Calculated properties

Formula  Symmetry  System  Method  Remark  Result
KTaAs2  I-42d  -0.8% biaxial strain in the (001) plane  r2SCAN+SOC  -  computed minimum vertical band gap 0.844 eV
Ge7 Si1  Cm  -  GGA-PBEsol  -  volume 22 Å³/atom
AgCu2AsTe4  I-42m  +1.6% biaxial strain in the (001) plane  MS0  -  computed energy gap 0.0 eV
Cd3 Hg2 Se5  R3m  constrained to the Cd3Hg2S5 lattice  r²SCAN  without LO-TO splitting  highest-frequency Γ mode without LO–TO splitting 228 1/cm
Al3 As7 Ga2 Sb2  R3m  -  PET-MAD-S 1.6 (machine-learned potential)  -  heat of formation -0.2 eV atom⁻¹
Y2Rh2PbSi  Imma  -  r²SCAN  -  heat of formation -0.8 eV atom⁻¹
NaLa2C3O9F  P-6m2  -  r²SCAN  doubtful: two programs disagree under PBEsol  electron effective mass 2.89 m_0
Hg3 Mg1 Se3 Te1  P3m1  -  GGA-PBEsol  -  lowest zone-center optical phonon frequency (negative if imaginary) 18.01 1/cm